When the 24 Ga atoms in amorphous InGaZnO4 (defect-free, quenched sample 7) is calculated with r²SCAN (remark: not checked against measurements; a learned potential made the glass), the standard deviation of the initial-state Ga 1s core-level shift across atoms is 0.30 eV, the lowest Ga 1s binding energy relative to the mean over Ga atoms (initial state) is -0.47 eV and the largest upward shift of the Ga 1s core-level binding energy from its site-averaged value (initial-state model) is 0.64 eV.